Computed values

[r2SCAN meta-GGA] Ta₄Pt₅Ge₅ in I4̄: field gradient Vzz (Ta) = 3.23 ×10²¹ V/m², field gradient's asymmetry (Ta) = 0.67, quadrupole coupling size (Ta) = 248 MHz, highest NQR line (Ta) = 50.6 MHz